reaction Ru(cymene)(tmm)* → Ru(cyclo[C(C(CH3)2)CHCHC(CH3)CHCH])(tmm)* + H* on Ru(0001) precovered with 7.5 O per nm², 1.59 nm² cell, cymene: p-cymene, tmm: trimethylenemethane / rev-vdW-DF2 (remark: this method missed its lab check on clean surfaces' barriers; the barrier may be too high, as the path starts above the reactants' lowest state; any barrier to entering the layer is left out) / transition-state level on the energy profile, with the gas-phase reactant as zero -0.33 eV
dissociation of adsorbed N2H4 into adsorbed NH2NH and H on N(CH3)2-precovered Mo(110) (2.7 N(CH3)2 per nm²), slab cell with a surface area of 1.12 nm² / r2SCAN+rVV10//rev-vdW-DF2 (remark: the same calculation in rev-vdW-DF2 missed its lab check on clean surfaces' barriers; any barrier to entering the layer is left out) / transition-state level on the energy profile, with the gas-phase reactant as zero -1.05 eV